Calculations on Mg7ZnO8 (Cmmm) with mBJ yield a calculated smallest direct gap of 6.138 eV.